When Nb2TiN3 (space group I4/mmm) is calculated with GGA-PBEsol, the density is 7.535 g/cm³, the mean distance to the nearest neighbour is 2.130 Å, the lattice constant a is 3.064 Å, the lattice constant c is 12.95 Å and the mean distance from the Nb site to its 6 nearest neighbours is 2.175 Å.
When FeNi (space group R-3m) is calculated with GGA-PBEsol, the density is 8.832 g/cm³, the mean distance to the nearest neighbour is 2.472 Å, the lattice constant a is 2.472 Å, the lattice constant c is 12.21 Å and the mean distance from the Fe site to its 12 nearest neighbours is 2.479 Å. In experiments on FeNi (tetrataenite, P4/mmm), the density is 8.28 g/cm³.
We ran GGA-PBEsol on LiPd3 (space group Pm-3m) and found that its density is 9.717 g/cm³, its mean distance to the nearest neighbour is 2.701 Å, its lattice constant a is 3.820 Å and its mean distance from the Pd site to its 12 nearest neighbours is 2.701 Å.
We ran GGA-PBEsol on zinc-blende AlP (space group F-43m) and found that its density is 2.353 g/cm³, its mean distance to the nearest neighbour is 2.368 Å, its lattice constant a is 5.469 Å and its mean distance from the Al site to its 4 nearest neighbours is 2.368 Å. In the lab, AlP (F-43m) shows a density of 2.42 g/cm³ and a = 5.45 Å (zincblende, 298 K).
When ScGa3C3 (space group P-6m2) is calculated with r²SCAN, the density is 4.937 g/cm³, the mean distance to the nearest neighbour is 2.019 Å, the lattice constant a is 3.440 Å, the lattice constant c is 9.524 Å and the mean distance from the Ga site to its first shell of neighbours is 2.061 Å.
We ran GGA-PBE on InAl3SbAs3 (space group R3m) and found that its density is 4.239 g/cm³, its mean distance to the nearest neighbour is 2.533 Å, its lattice constant a is 4.211 Å, its lattice constant c is 82.99 Å and its mean distance from the Sb site to its 4 nearest neighbours is 2.706 Å.
We ran GGA-PBEsol on V2CrAu (space group P4/mmm) and found that its density is 10.78 g/cm³, its mean distance to the nearest neighbour is 2.537 Å, its lattice constant a is 2.963 Å, its lattice constant c is 6.154 Å and its mean distance from the Cr site to its 10 nearest neighbours is 2.568 Å.
When Sc2Al2Sn (space group P4/mbm) is calculated with GGA-PBE, the density is 4.173 g/cm³, the mean distance to the nearest neighbour is 2.735 Å, the lattice constant a is 7.059 Å, the lattice constant c is 4.194 Å and the mean distance from the Al site to its 9 nearest neighbours is 2.871 Å.
We ran GGA-PBEsol on AlYSc2O6 (space group P4/mmm) and found that its density is 3.968 g/cm³, its mean distance to the nearest neighbour is 2.146 Å, its lattice constant a is 3.926 Å, its lattice constant c is 8.195 Å and its mean distance from the Al site to its 12 nearest neighbours is 3.029 Å.
When In4GaSbAs4 (space group I-4m2) is calculated with GGA-PBEsol, the density is 5.579 g/cm³, the mean distance to the nearest neighbour is 2.616 Å, the lattice constant a is 4.311 Å, the lattice constant c is 30.44 Å and the mean distance from the Sb site to its 4 nearest neighbours is 2.769 Å.
We ran GGA-PBEsol on wurtzite GaN (space group P63mc) and found that its density is 6.120 g/cm³, its mean distance to the nearest neighbour is 1.945 Å, its lattice constant a is 3.182 Å, its lattice constant c is 5.184 Å and its mean distance from the N site to its 4 nearest neighbours is 1.947 Å. Experiment gives it a density of 6.1 g/cm³ (wurtzite, 300 K) and a = 3.18, c = 5.17 Å.
When NbSi4C3Ge2 (space group P3m1) is calculated with GGA-PBEsol, the density is 4.681 g/cm³, the mean distance to the nearest neighbour is 2.084 Å, the lattice constant a is 3.028 Å, the lattice constant c is 17.27 Å and the mean distance from the Nb site to its first shell of neighbours is 2.103 Å.
When zirconium disulfide (space group Pca2_1) is calculated with GGA-PBEsol, the density is 4.427 g/cm³, the mean distance to the nearest neighbour is 2.513 Å, the lattice constant a is 6.374 Å, the lattice constant b is 6.012 Å, the lattice constant c is 6.082 Å and the mean distance from the S site to its first shell of neighbours is 2.603 Å. When ZrS2 (P-3m1) is measured, the density is 3.82 g/cm³ (pycnometry).
We ran GGA-PBEsol on Ba2ZrSnO6 (space group P4/mmm) and found that its density is 6.682 g/cm³, its mean distance to the nearest neighbour is 2.243 Å, its lattice constant a is 4.175 Å, its lattice constant c is 8.279 Å and its mean distance from the Zr site to its 4 nearest neighbours is 2.087 Å.
We ran GGA-PBE on ScGaAlN3 (space group Cmmm) and found that its density is 5.046 g/cm³, its mean distance to the nearest neighbour is 2.079 Å, its lattice constant a is 4.351 Å, its lattice constant b is 12.81 Å and its lattice constant c is 4.339 Å.
We ran GGA-PBE on TaWB2 (space group R-3m) and found that its density is 13.80 g/cm³, its mean distance to the nearest neighbour is 2.254 Å, its lattice constant a is 3.200 Å, its lattice constant c is 15.73 Å and its mean distance from the B site to its 6 nearest neighbours is 2.265 Å.